Simulation summary

HSE06 gives CaS2 in Pna21 a formation energy from the elements of -1.42 eV atom⁻¹.

r2SCAN predicts that LuNiF5 in C2/c has a formation energy from the elements of -3.43 eV atom⁻¹.

SevenNet-0 (machine-learned potential) predicts that Zn2MgSi2O7 in P-421m, No. 113 has a formation energy from the elements of -2.18 eV atom⁻¹.

MACE-MPA-0 (machine-learned potential) predicts that strontium lanthanum gallate in I4mm, No. 107 has a formation energy from the elements of -2.87 eV atom⁻¹.

SevenNet-l3i5 (machine-learned potential) gives Co3Ni3Cu in Cm, No. 8 a formation energy from the elements of 0.01 eV atom⁻¹.

HSE06 predicts that SnP2 in Pa-3, No. 205 (remark: doubtful: it includes the strain energy of another functional's geometry) has a formation energy from the elements of 0.01 eV atom⁻¹.

PET-OMat-S (machine-learned potential) gives V3GaC2 in P63/mmc a formation energy from the elements of -0.55 eV atom⁻¹.

AM05 gives BeZnTe2 in Pm, No. 6 (Pm chemical order, 58% hetero-pairs) (remark: doubtful: it includes the strain energy of another functional's geometry) a formation energy from the elements of -0.35 eV atom⁻¹.

PBEsol gives TaTi2C in Cmmm, No. 65 a formation energy from the elements of -0.44 eV atom⁻¹.

PBEsol gives NbNi6Si in P4/mmm, No. 123 a formation energy from the elements of -0.39 eV atom⁻¹.

PBEsol predicts that Lu2CN2O2 in P-3m1 has a formation energy from the elements of -2.22 eV atom⁻¹.

r2SCAN predicts that yttrium monoselenide in P63mc, No. 186 has a formation energy from the elements of -1.50 eV atom⁻¹.

HSE06 gives CaOsCoC2 in I-4m2, No. 119 a formation energy from the elements of 0.24 eV atom⁻¹.

HSE06 gives K2ScTlCl6 in R3, No. 146 (R3 chemical order, 30% hetero-pairs) a formation energy from the elements of -1.99 eV atom⁻¹.

MACE-MPA-0 (machine-learned potential) predicts that TaNb2W4Mo in R-3m, No. 166 has a formation energy from the elements of -0.06 eV atom⁻¹.

RPA@r²SCAN gives ZrTaSTe3 in P3m1, No. 156 a formation energy from the elements of -0.82 eV atom⁻¹.